Relaxed structures from a DFT study of interstitial Cu at the P core of the Lomer edge dislocation in GaP (F-43m)

They can include metastable forms and reference structures, such as a clean host or a free molecule. Learned potentials proposed many of the starting structures, and made any amorphous part.

The defect in the dipole's cell (CuGa280P280, charge -3), relaxed in r2SCAN:
561
Lattice="19.1433 -19.3605 -1.9294 19.1434 19.3605 1.9258 0 0 15.4207" pbc="T T T"
P 29.256 -4.792 -0.086
Ga 19.214 -17.284 0.006
P 21.226 -15.905 0.005
P 17.458 -15.794 0.035
Ga 19.67 -11.763 0.005
Ga 23.502 -11.799 -0.002
Ga 15.902 -11.7 0.003
Ga 12.143 -11.544 -0.002
P 25.489 -10.453 -0.007
P 17.811 -10.354 0.003
P 21.599 -10.382 0
P 10.207 -10.281 0.001
P 14.07 -10.285 0.002
Ga 8.296 -6.433 0.002
Ga 12.112 -6.433 0.001
Ga 15.857 -6.329 0.002
Ga 19.57 -6.235 0
Ga 23.431 -6.21 -0.001
Ga 27.347 -6.168 -0.015
Ga 31.273 -6.107 -0.039
P 10.205 -5.173 0.001
P 6.465 -5.038 0.002
P 13.943 -5.038 0.001
P 17.632 -4.85 -0.001
P 21.43 -4.835 -0.004
P 25.306 -4.777 -0.009
P 33.347 -4.753 0.024
Ga 9.001 -1.199 0.001
Ga 11.416 -1.199 0.002
Ga 5.356 -0.789 0.003
Ga 15.063 -0.791 0
Ga 1.526 -0.698 0.01
Ga 18.899 -0.711 0.002
Ga 22.756 -0.662 -0.002
Ga 26.658 -0.567 -0.007
Ga 35.935 -0.633 0.005
Cu 32.4 -0.416 0.259
Ga 29.438 -2.99 1.586
P 18.822 -18.634 1.931
Ga 21.418 -14.544 1.933
P 23.422 -13.194 1.928
P 19.577 -13.112 1.944
P 15.824 -13.024 1.929
Ga 10.206 -8.99 1.928
Ga 14.06 -8.993 1.929
Ga 17.814 -9.015 1.93
Ga 21.599 -8.995 1.929
Ga 25.483 -9.026 1.931
Ga 29.347 -9.005 1.918
P 8.275 -7.723 1.93
P 12.136 -7.723 1.929
P 15.935 -7.643 1.93
P 19.674 -7.603 1.928
P 23.519 -7.616 1.926
P 27.391 -7.578 1.929
Ga 10.208 -3.893 1.929
Ga 6.585 -3.728 1.93
Ga 13.83 -3.729 1.929
Ga 17.442 -3.491 1.927
Ga 21.248 -3.454 1.922
Ga 25.184 -3.355 1.914
P 8.456 -2.438 1.929
P 11.96 -2.438 1.929
P 4.941 -2.131 1.929
P 15.477 -2.132 1.927
P 19.248 -2.065 1.927
P 23.086 -2.03 1.916
P 35.632 -2.019 1.921
P 27.056 -1.904 1.908
Ga 7.879 1.838 1.929
Ga 12.542 1.838 1.928
Ga 3.921 2.024 1.934
Ga 16.505 2.02 1.929
Ga 20.359 2.066 1.929
Ga 24.136 2.127 1.931
Ga 31.011 2.397 1.852
Ga 27.693 2.54 1.925
P 10.212 2.996 1.927
P 6.018 3.341 1.929
P 14.408 3.338 1.927
P 18.348 3.448 1.928
P 22.162 3.502 1.931
P 32.932 3.695 1.922
P 25.751 3.753 1.933
P 29.398 4.029 1.905
Ga 8.273 7.432 1.924
Ga 12.141 7.436 1.924
Ga 16.052 7.567 1.927
Ga 19.891 7.591 1.929
Ga 23.648 7.673 1.928
Ga 27.416 7.818 1.925
P 10.204 8.895 1.922
P 14.062 8.916 1.925
P 17.96 8.975 1.931
P 21.739 9.013 1.929
P 25.487 9.075 1.928
Ga 23.691 13.035 1.93
Ga 19.968 13.134 1.933
Ga 16.089 13.174 1.94
P 18.11 14.534 1.932
P 21.915 14.511 1.93
Ga 17.629 -14.472 1.959
Ga 33.53 -3.315 1.957
P 31.757 -1.815 1.978
Ga 34.67 2.188 1.953
P 29.359 -4.558 3.701
Ga 23.458 -6.201 3.847
Ga 27.433 -6.066 3.815
Ga 31.287 -6.06 3.82
P 21.455 -4.833 3.849
P 25.35 -4.767 3.837
Ga 22.809 -0.669 3.846
Ga 35.891 -0.659 3.85
Ga 26.736 -0.59 3.831
P 28.24 1.249 3.85
Ga 33.03 5.034 3.837
Ga 29.366 5.295 3.826
P 27.436 6.526 3.845
P 12.135 11.817 3.84
Ga 19.186 -17.297 3.861
P 21.204 -15.915 3.857
P 17.402 -15.839 3.877
Ga 19.675 -11.755 3.866
Ga 23.501 -11.801 3.857
Ga 15.897 -11.698 3.855
Ga 12.141 -11.545 3.853
P 25.49 -10.458 3.854
P 17.81 -10.354 3.857
P 21.603 -10.378 3.859
P 10.207 -10.28 3.855
P 14.067 -10.284 3.857
Ga 8.296 -6.432 3.857
Ga 12.116 -6.432 3.857
Ga 15.865 -6.326 3.857
Ga 19.586 -6.23 3.854
P 10.206 -5.173 3.856
P 6.464 -5.038 3.857
P 13.949 -5.038 3.857
P 17.645 -4.85 3.854
P 33.363 -4.77 3.859
Ga 8.997 -1.198 3.857
Ga 11.416 -1.197 3.857
Ga 5.338 -0.792 3.858
Ga 15.075 -0.793 3.855
Ga 1.49 -0.707 3.86
Ga 18.924 -0.714 3.855
Ga 32.054 -0.601 3.903
P 7.44 0.516 3.855
P 12.977 0.516 3.854
P 3.546 0.673 3.859
P 16.873 0.669 3.854
P 20.742 0.716 3.853
P 24.615 0.802 3.858
P 34.129 0.854 3.882
P 30.49 1.226 3.854
Ga 10.211 4.467 3.854
Ga 6.168 4.725 3.857
Ga 14.252 4.725 3.855
Ga 18.145 4.815 3.856
Ga 21.958 4.855 3.859
Ga 25.656 5.069 3.856
P 8.256 5.982 3.853
P 12.164 5.984 3.853
P 16.14 6.167 3.855
P 20.002 6.225 3.858
P 23.72 6.352 3.858
P 31.282 6.536 3.851
Ga 14.058 10.362 3.852
Ga 17.951 10.369 3.859
Ga 21.735 10.353 3.858
Ga 25.493 10.369 3.855
P 23.618 11.718 3.857
P 16.031 11.753 3.862
P 19.875 11.761 3.86
Ga 18.311 15.919 3.857
Ga 22.116 15.873 3.857
P 20.318 17.302 3.859
P 27.422 -7.538 5.749
Ga 29.376 -3.247 5.71
P 18.799 -18.644 5.789
Ga 21.41 -14.55 5.784
Ga 17.615 -14.488 5.792
P 23.415 -13.202 5.779
P 19.566 -13.123 5.786
P 15.832 -13.012 5.789
Ga 10.206 -8.991 5.784
Ga 14.062 -8.992 5.785
Ga 17.816 -9.014 5.785
Ga 21.607 -8.989 5.782
Ga 25.499 -9.005 5.767
Ga 29.354 -9.003 5.77
P 8.276 -7.723 5.784
P 12.137 -7.723 5.784
P 15.938 -7.642 5.784
P 19.68 -7.602 5.782
P 23.531 -7.606 5.776
Ga 10.206 -3.892 5.784
Ga 6.577 -3.726 5.785
Ga 13.834 -3.727 5.784
Ga 17.456 -3.491 5.781
Ga 21.279 -3.456 5.777
Ga 25.229 -3.373 5.765
Ga 33.475 -3.378 5.789
P 8.451 -2.438 5.783
P 11.961 -2.438 5.784
P 4.925 -2.134 5.784
P 15.486 -2.134 5.781
P 19.27 -2.068 5.78
P 23.131 -2.035 5.773
P 35.565 -2.029 5.783
P 27.146 -1.932 5.764
P 31.565 -1.931 5.829
Ga 7.869 1.835 5.783
Ga 12.546 1.836 5.782
Ga 3.902 2.017 5.787
Ga 16.513 2.017 5.782
Ga 20.373 2.061 5.781
Ga 24.151 2.119 5.781
Ga 34.577 2.132 5.803
Ga 27.709 2.533 5.77
Ga 31.011 2.529 5.76
P 10.21 2.992 5.781
P 6.006 3.336 5.783
P 14.412 3.335 5.782
P 18.357 3.444 5.782
P 22.173 3.499 5.787
P 25.763 3.745 5.781
P 32.948 3.748 5.79
P 29.359 4.084 5.778
Ga 8.278 7.432 5.78
Ga 12.142 7.436 5.78
Ga 16.053 7.568 5.782
Ga 19.892 7.592 5.785
Ga 23.65 7.673 5.785
Ga 27.421 7.812 5.773
P 10.208 8.898 5.776
P 14.062 8.918 5.778
P 17.961 8.975 5.786
P 21.741 9.013 5.786
P 25.492 9.071 5.78
Ga 23.69 13.036 5.784
Ga 19.966 13.137 5.787
Ga 16.103 13.16 5.793
P 18.102 14.533 5.784
P 21.911 14.511 5.785
Ga 19.188 -17.298 7.715
P 21.204 -15.916 7.709
P 17.407 -15.837 7.71
Ga 19.669 -11.764 7.712
Ga 23.501 -11.801 7.7
Ga 15.899 -11.697 7.72
Ga 12.143 -11.54 7.717
P 25.492 -10.455 7.689
P 17.811 -10.354 7.713
P 21.599 -10.383 7.705
P 10.207 -10.279 7.713
P 14.07 -10.282 7.713
Ga 8.295 -6.432 7.712
Ga 12.115 -6.432 7.712
Ga 15.865 -6.326 7.711
Ga 19.586 -6.23 7.708
Ga 23.453 -6.205 7.703
Ga 27.387 -6.122 7.691
Ga 31.316 -6.115 7.699
P 10.205 -5.173 7.711
P 6.462 -5.037 7.712
P 13.948 -5.038 7.711
P 17.646 -4.85 7.709
P 21.457 -4.833 7.706
P 25.349 -4.77 7.7
P 33.351 -4.77 7.726
P 29.349 -4.649 7.679
Ga 8.995 -1.197 7.71
Ga 11.415 -1.196 7.71
Ga 5.329 -0.794 7.712
Ga 15.079 -0.794 7.708
Ga 1.472 -0.714 7.716
Ga 18.933 -0.716 7.708
Ga 22.822 -0.675 7.703
Ga 35.867 -0.674 7.717
Ga 26.779 -0.599 7.699
P 7.433 0.514 7.71
P 12.979 0.514 7.708
P 3.532 0.668 7.713
P 16.879 0.667 7.708
P 20.753 0.713 7.707
P 24.64 0.784 7.705
P 34.065 0.8 7.729
P 28.235 1.269 7.713
P 30.478 1.271 7.711
Ga 10.21 4.464 7.707
Ga 6.165 4.722 7.709
Ga 14.252 4.724 7.708
Ga 18.146 4.814 7.708
Ga 21.958 4.856 7.71
Ga 25.664 5.061 7.71
Ga 33.038 5.063 7.717
Ga 29.352 5.323 7.709
P 8.255 5.979 7.705
P 12.164 5.982 7.706
P 16.141 6.166 7.708
P 20.002 6.225 7.712
P 23.726 6.346 7.71
P 27.423 6.543 7.709
P 31.279 6.546 7.713
Ga 14.06 10.362 7.702
Ga 17.954 10.365 7.716
Ga 21.733 10.356 7.712
Ga 25.496 10.367 7.708
P 16.033 11.75 7.719
P 23.619 11.717 7.71
P 12.136 11.827 7.684
P 19.872 11.764 7.714
Ga 18.27 15.911 7.712
Ga 22.095 15.873 7.712
P 20.284 17.296 7.713
Ga 31.926 -0.607 7.758
P 18.828 -18.634 9.646
Ga 17.612 -14.493 9.644
Ga 21.413 -14.547 9.634
P 23.417 -13.199 9.627
P 19.565 -13.125 9.637
P 15.825 -13.023 9.647
Ga 10.205 -8.99 9.641
Ga 14.06 -8.992 9.641
Ga 17.814 -9.015 9.639
Ga 21.597 -8.998 9.631
Ga 25.479 -9.031 9.616
Ga 29.347 -9.015 9.628
P 8.274 -7.723 9.639
P 12.136 -7.723 9.639
P 15.936 -7.643 9.638
P 19.675 -7.604 9.634
P 23.519 -7.619 9.625
P 27.393 -7.577 9.611
Ga 10.205 -3.892 9.639
Ga 6.576 -3.727 9.639
Ga 13.831 -3.728 9.638
Ga 17.451 -3.491 9.637
Ga 21.269 -3.458 9.636
Ga 25.21 -3.381 9.636
Ga 29.349 -3.252 9.645
P 8.45 -2.438 9.638
P 11.959 -2.438 9.638
P 4.925 -2.133 9.641
P 15.483 -2.133 9.637
P 19.264 -2.067 9.636
P 23.119 -2.035 9.633
P 27.126 -1.934 9.638
Ga 7.87 1.834 9.636
Ga 12.544 1.836 9.634
Ga 3.904 2.017 9.638
Ga 16.51 2.017 9.634
Ga 20.367 2.063 9.631
Ga 24.148 2.117 9.629
Ga 34.588 2.139 9.643
P 10.21 2.991 9.633
P 6.007 3.335 9.635
P 14.41 3.335 9.634
P 18.354 3.445 9.634
P 22.171 3.497 9.633
P 25.761 3.743 9.638
P 32.948 3.745 9.643
P 29.353 4.085 9.643
Ga 8.276 7.431 9.629
Ga 12.142 7.435 9.632
Ga 16.052 7.568 9.634
Ga 19.891 7.59 9.639
Ga 23.648 7.675 9.634
Ga 27.416 7.821 9.64
P 10.208 8.899 9.627
P 14.06 8.92 9.631
P 17.961 8.973 9.642
P 21.739 9.013 9.637
P 25.487 9.076 9.638
Ga 23.688 13.036 9.638
Ga 19.963 13.137 9.641
Ga 16.103 13.157 9.648
P 18.095 14.534 9.644
P 21.907 14.511 9.64
Ga 33.473 -3.374 9.665
P 35.567 -2.03 9.652
P 31.562 -1.924 9.703
Ga 27.706 2.529 9.654
Ga 31.005 2.531 9.655
P 25.483 -10.465 11.546
Ga 27.355 -6.14 11.538
Ga 19.205 -17.286 11.574
P 21.218 -15.907 11.565
P 17.418 -15.829 11.571
Ga 19.669 -11.764 11.565
Ga 23.497 -11.806 11.555
Ga 15.9 -11.7 11.573
Ga 12.144 -11.544 11.573
P 17.81 -10.355 11.567
P 21.597 -10.383 11.561
P 10.207 -10.281 11.568
P 14.07 -10.284 11.569
Ga 8.295 -6.432 11.567
Ga 12.113 -6.433 11.566
Ga 15.858 -6.328 11.565
Ga 19.572 -6.235 11.561
Ga 23.429 -6.218 11.553
Ga 31.294 -6.098 11.576
P 10.204 -5.173 11.566
P 6.463 -5.038 11.567
P 13.944 -5.038 11.565
P 17.634 -4.85 11.565
P 21.435 -4.836 11.563
P 25.307 -4.782 11.561
P 33.351 -4.761 11.598
P 29.284 -4.686 11.555
Ga 8.996 -1.198 11.565
Ga 11.414 -1.197 11.564
Ga 5.342 -0.791 11.566
Ga 15.068 -0.792 11.563
Ga 1.498 -0.706 11.572
Ga 18.91 -0.713 11.561
Ga 22.778 -0.669 11.557
Ga 35.906 -0.664 11.583
Ga 26.691 -0.591 11.567
Ga 32.062 -0.55 11.614
P 7.441 0.517 11.565
P 12.973 0.517 11.563
P 3.549 0.674 11.568
P 16.865 0.671 11.562
P 20.726 0.721 11.56
P 24.594 0.796 11.556
P 34.144 0.855 11.563
P 28.224 1.237 11.577
P 30.478 1.242 11.571
Ga 10.21 4.463 11.559
Ga 6.165 4.722 11.561
Ga 14.251 4.723 11.561
Ga 18.144 4.813 11.561
Ga 21.957 4.853 11.562
Ga 33.032 5.039 11.589
Ga 25.652 5.073 11.559
Ga 29.357 5.318 11.578
P 8.255 5.979 11.556
P 12.163 5.981 11.559
P 16.14 6.165 11.56
P 20.001 6.223 11.565
P 23.716 6.354 11.561
P 27.425 6.539 11.567
P 31.284 6.54 11.569
Ga 14.062 10.354 11.563
Ga 17.953 10.365 11.57
Ga 21.734 10.352 11.565
Ga 25.493 10.369 11.566
P 23.617 11.718 11.565
P 12.135 11.815 11.566
P 16.03 11.751 11.575
P 19.873 11.761 11.567
Ga 18.273 15.908 11.578
Ga 22.095 15.872 11.569
P 20.285 17.296 11.573
P 18.865 -18.626 13.501
Ga 17.622 -14.485 13.501
Ga 21.419 -14.544 13.494
P 23.422 -13.194 13.489
P 19.572 -13.119 13.496
P 15.826 -13.024 13.499
Ga 10.205 -8.99 13.495
Ga 14.06 -8.993 13.496
Ga 17.813 -9.016 13.494
Ga 21.595 -8.997 13.49
Ga 25.474 -9.035 13.471
Ga 29.339 -9.018 13.48
P 8.274 -7.723 13.495
P 12.136 -7.723 13.494
P 15.935 -7.643 13.494
P 19.672 -7.603 13.491
P 23.516 -7.616 13.487
P 27.379 -7.59 13.465
Ga 10.207 -3.894 13.494
Ga 6.591 -3.73 13.495
Ga 13.821 -3.731 13.493
Ga 17.416 -3.493 13.492
Ga 21.183 -3.461 13.49
Ga 25.018 -3.381 13.487
Ga 33.626 -3.351 13.531
Ga 29.01 -3.202 13.461
P 8.458 -2.437 13.494
P 11.956 -2.437 13.493
P 4.953 -2.129 13.496
P 15.461 -2.129 13.492
P 19.209 -2.062 13.493
P 22.99 -2.027 13.487
P 35.701 -2.032 13.505
P 26.828 -1.938 13.484
Ga 7.876 1.838 13.491
Ga 12.54 1.838 13.491
Ga 3.915 2.023 13.495
Ga 16.503 2.019 13.491
Ga 20.356 2.066 13.489
Ga 24.134 2.124 13.49
Ga 34.606 2.14 13.542
Ga 27.682 2.552 13.486
P 10.21 2.995 13.489
P 6.014 3.34 13.491
P 14.406 3.337 13.491
P 18.346 3.448 13.491
P 22.16 3.5 13.49
P 32.924 3.707 13.508
P 25.74 3.758 13.482
P 29.367 4.064 13.497
Ga 8.272 7.426 13.484
Ga 12.141 7.43 13.486
Ga 16.055 7.562 13.488
Ga 19.891 7.59 13.494
Ga 23.648 7.673 13.493
Ga 27.416 7.818 13.496
P 10.204 8.89 13.483
P 14.065 8.907 13.485
P 17.96 8.974 13.497
P 21.739 9.013 13.494
P 25.487 9.075 13.494
Ga 23.689 13.035 13.493
Ga 19.967 13.133 13.494
Ga 16.098 13.163 13.503
P 18.106 14.531 13.505
P 21.912 14.511 13.497
Ga 30.983 2.457 13.55
P 32.267 -1.525 13.666
Ga 30.211 -1.574 14.865
P 7.45 0.52 15.421
P 12.971 0.519 15.42
P 3.57 0.679 15.426
P 16.858 0.673 15.421
P 20.711 0.724 15.42
P 24.563 0.804 15.42
P 30.395 1.052 15.373
P 28.147 1.28 15.406
Ga 10.21 4.466 15.418
Ga 6.168 4.725 15.419
Ga 14.251 4.724 15.419
Ga 18.143 4.815 15.42
Ga 21.956 4.854 15.421
Ga 33.036 5.031 15.429
Ga 25.657 5.065 15.42
Ga 29.355 5.307 15.422
P 8.255 5.982 15.416
P 12.163 5.983 15.417
P 16.139 6.167 15.419
P 20 6.224 15.422
P 23.72 6.35 15.421
P 27.427 6.534 15.422
P 31.283 6.533 15.422
Ga 14.067 10.346 15.409
Ga 17.951 10.37 15.425
Ga 21.733 10.354 15.422
Ga 25.492 10.37 15.421
P 23.617 11.719 15.421
P 12.142 11.788 15.405
P 16.027 11.754 15.431
P 19.873 11.763 15.424
Ga 18.368 15.918 15.429
Ga 22.137 15.871 15.424
P 20.352 17.306 15.43
P 34.221 0.904 15.499
